polar Pca2₁ ZrO2 containing Gd on 6.25% of cation sites together with compensating O-site vacancies on 1.56% of O sites, Zr30Gd2O63 SQS (one configuration), (001) film strained biaxially by 0%, collective polarization reversal, anions crossing the cation planes, Pbcm-mediated by HSE06 on r2SCAN+rVV10 geometries (remark: not checked against measurements) -> switching barrier Eb 182.0 meV per formula unit
Pca2₁ ZrO2 with an uncompensated oxygen-vacancy concentration of 3.12% of the O sublattice, homogeneous switching, Pca2_1 → Pbcm → Pca2_1 with O crossing the cation planes, stress-free Zr32O62 cell by r²SCAN (remark: not checked against measurements) -> switching barrier Eb 125.4 meV per formula unit, E_reversed − E_initial (dopants fixed in place) 2.0 meV per formula unit, c-axis spontaneous polarization, half the polarization change on switching 65.9 μC/cm²
polar orthorhombic ZrO2 doped with 6.25% Ge (cation-site basis), dopant-ordered by filling adjacent cation planes perpendicular to the Pca2_1 c axis in turn, stress-free Zr30Ge2O64 supercell, uniform polarization switching with interchange of the polar and nonpolar layers by r²SCAN (remark: not checked against measurements) -> switching barrier Eb 6.9 meV per formula unit, E_reversed − E_initial (dopants fixed in place) -11.9 meV per formula unit, c-axis spontaneous polarization, half the polarization change on switching 41.3 μC/cm²
polar orthorhombic (Pca21) HfO2 with In on 3.12% of the cation sites and Nb on 3.12% of the cation sites, stress-free, one quasi-random Hf30InNbO64 cell, uniform polarization reversal with the polar and spacer layers swapping roles by LDA (remark: not checked against measurements) -> switching barrier Eb 123.9 meV per formula unit, E_reversed − E_initial (dopants fixed in place) -0.2 meV per formula unit, c-axis spontaneous polarization, half the polarization change on switching 56.8 μC/cm²
polar orthorhombic (Pca21) Hf0.5Zr0.5O2 with Sc on 6.25% of the cation sites and compensating vacancies on 1.56% of the O sites, (001) film at -1% biaxial strain, one quasi-random Hf15Zr15Sc2O63 cell, uniform polarization reversal with oxygen crossing the cation planes, through Pbcm by LDA (remark: not checked against measurements) -> switching barrier Eb 145.0 meV per formula unit, E_reversed − E_initial (dopants fixed in place) 2.2 meV per formula unit, c-axis spontaneous polarization, half the polarization change on switching 66.6 μC/cm²
wurtzite-structure GaN containing 25 at.% magnesium and 12.5 at.% tantalum relative to total cations, 0 GPa, one Ga30Mg12Ta6N48 quasirandom supercell, spatially uniform +P to −P switching through P6_3/mmc by LDA (remark: not checked against measurements) -> switching barrier Eb 195.3 meV per formula unit, E_reversed − E_initial (dopants fixed in place) 1.3 meV per formula unit, c-axis spontaneous polarization, half the polarization change on switching 127.3 μC/cm²
Pca2_1 ZrO2:(La,Ge) with 12.5% La and 6.25% Ge on the cation sublattice and 3.12% charge-compensating V_O on the O sublattice, stress-free, single Zr26La4Ge2O62 special quasirandom structure, collective polarization reversal through the Pbcm intermediate with oxygen crossing the cation planes by r²SCAN (remark: not checked against measurements; the polar phase is strongly distorted; a more distorted form of the stress-free polar phase is lower; includes an atom's hop to another site) -> switching barrier Eb 196.8 meV per formula unit, E_reversed − E_initial (dopants fixed in place) 33.6 meV per formula unit, c-axis spontaneous polarization, half the polarization change on switching 73.5 μC/cm²
polar orthorhombic (Pca21) ZrO2 with Ti on 6.25% of the cation sites, (111) film, -1% biaxial strain, Zr30Ti2O64 SQS cell, homogeneous polarization switching with polar and spacer layers interchanged by HSE06 on r2SCAN+rVV10 geometries (remark: not checked against measurements) -> switching barrier Eb 34.2 meV per formula unit
polar orthorhombic (Pca21) HfO2 with Ba on 3.12% of the cation sites and compensating vacancies on 1.56% of the O sites, (111) film at 0% biaxial strain, one quasi-random Hf31BaO63 cell, uniform polarization reversal with the polar and spacer layers swapping roles by r²SCAN (remark: not checked against measurements; another path to the same state is lower) -> switching barrier Eb 68.8 meV per formula unit
polar Pca2₁ HfO2 containing Mg on 3.12% of cation sites together with compensating O-site vacancies on 1.56% of O sites, (001) film, +3% biaxial strain, Hf31MgO63 SQS cell, homogeneous polarization switching with polar and spacer layers interchanged by r2SCAN+rVV10 (remark: not checked against measurements; the path passes a structure below both polar states) -> switching barrier Eb 8.5 meV per formula unit
wurtzite Al0.75Sc0.25N containing 16.7 at.% yttrium relative to total cations, (0001) epitaxial film, biaxial strain of -2%, alloy modelled by one Al28Sc12Y8N48 SQS, spatially uniform P reversal passing through hexagonal BN-like layers by r²SCAN (remark: not checked against measurements) -> switching barrier Eb 367.5 meV per formula unit, E_reversed − E_initial (dopants fixed in place) -3.2 meV per formula unit
polar Pca2₁ HfO2 containing Al on 6.25% of cation sites together with compensating O-site vacancies on 1.56% of O sites, uniform switching through the tetragonal structure, (111) film, ε_biax = -2%, one quasirandom Hf30Al2O63 cell by LDA (remark: not checked against measurements; the polar phase is strongly distorted; the tetragonal structure is distorted) -> switching barrier Eb 42.3 meV per formula unit, E_reversed − E_initial (dopants fixed in place) 34.0 meV per formula unit, c-axis spontaneous polarization, half the polarization change on switching 42.4 μC/cm²
polar Pca2₁ ZrO2 containing Pb on 9.38% of cation sites together with compensating O-site vacancies on 4.69% of O sites, stress-free, single Zr29Pb3O61 special quasirandom structure, collective polarization reversal through the Pbcm intermediate with oxygen crossing the cation planes by LDA (remark: not checked against measurements) -> switching barrier Eb 104.4 meV per formula unit, E_reversed − E_initial (dopants fixed in place) 0.4 meV per formula unit, c-axis spontaneous polarization, half the polarization change on switching 61.2 μC/cm²
Si-substituted wurtzite Al0.75Sc0.25N (cation-site fraction 6.25%) with compensating cation vacancies (cation-site fraction 2.08%), stress-free, single Al32Sc12Si3N48 special quasirandom structure, lowest-barrier path found without constraints for polarization reversal in 48 formula units by GGA-PBEsol (remark: not checked against measurements) -> switching barrier Eb 63.4 meV per formula unit
wurtzite Al0.83Sc0.17N with Ga on 8.33% of the cation sites, stress-free, one quasi-random Al36Sc8Ga4N48 cell, lowest unconstrained path found for polarization reversal in 48 formula units by r2SCAN+rVV10 (remark: not checked against measurements) -> switching barrier Eb 78.3 meV per formula unit
wurtzite ZnO containing 4.17 at.% magnesium relative to total cations, stress-free, single Zn46Mg2O48 special quasirandom structure, lowest-barrier path found without constraints for polarization reversal in 48 formula units by r2SCAN+rVV10 (remark: not checked against measurements) -> switching barrier Eb 64.0 meV per formula unit
wurtzite AlN containing 50 at.% lutetium relative to total cations, 0 GPa, one Al24Lu24N48 quasirandom supercell, spatially uniform +P to −P switching through P6_3/mmc by r2SCAN+rVV10 (remark: not checked against measurements) -> switching barrier Eb 109.7 meV per formula unit, E_reversed − E_initial (dopants fixed in place) 5.4 meV per formula unit, c-axis spontaneous polarization, half the polarization change on switching 90.1 μC/cm²
wurtzite AlN containing 41.7 at.% gadolinium relative to total cations, stress-free, single Al28Gd20N48 special quasirandom structure, lowest-barrier path found without constraints for polarization reversal in 48 formula units by LDA (remark: not checked against measurements) -> switching barrier Eb 35.5 meV per formula unit
polar orthorhombic (Pca21) HfO2 with Ce on 6.25% of the cation sites, uniform switching through the tetragonal structure, (001) film, ε_biax = -1%, one quasirandom Hf30Ce2O64 cell by LDA (remark: not checked against measurements) -> switching barrier Eb 63.6 meV per formula unit, E_reversed − E_initial (dopants fixed in place) 3.1 meV per formula unit, c-axis spontaneous polarization, half the polarization change on switching 56.4 μC/cm²
Pca2_1 Hf0.5Zr0.5O2:(Al,Ce) with 6.25% Al and 3.12% Ce on the cation sublattice and 1.56% charge-compensating V_O on the O sublattice, stress-free cell, one SQS of composition Zr15Hf14Al2CeO63, uniform +P to -P reversal, polar ↔ spacer layers by r2SCAN+rVV10 (remark: not checked against measurements) -> switching barrier Eb 45.3 meV per formula unit, E_reversed − E_initial (dopants fixed in place) 16.3 meV per formula unit, c-axis spontaneous polarization, half the polarization change on switching 46.7 μC/cm²
ZrO2, polar orthorhombic phase (Pca21), (111) film, +3% biaxial strain, homogeneous switching via Pbcm with O crossing the cation planes by LDA (remark: not checked against measurements) -> switching barrier Eb 165.6 meV per formula unit, c-axis spontaneous polarization, half the polarization change on switching 72.7 μC/cm²
wurtzite AlN with Mg on 16.7% of the cation sites and Ta on 8.33% of the cation sites, stress-free, one quasi-random Al36Mg8Ta4N48 cell, lowest unconstrained path found for polarization reversal in 48 formula units by HSE06 on r2SCAN+rVV10 geometries (remark: not checked against measurements) -> switching barrier Eb 78.3 meV per formula unit
wurtzite AlN containing 16.7 at.% boron relative to total cations, (0001) epitaxial film, biaxial strain of -2%, alloy modelled by one Al40B8N48 SQS, spatially uniform P reversal passing through hexagonal BN-like layers by LDA (remark: not checked against measurements) -> switching barrier Eb 454.7 meV per formula unit, E_reversed − E_initial (dopants fixed in place) 1.0 meV per formula unit
wurtzite GaN containing 4.17 at.% gadolinium relative to total cations, 0 GPa, one Ga46Gd2N48 quasirandom supercell, spatially uniform +P to −P switching through P6_3/mmc by r²SCAN (remark: not checked against measurements) -> switching barrier Eb 464.6 meV per formula unit, E_reversed − E_initial (dopants fixed in place) 0.0 meV per formula unit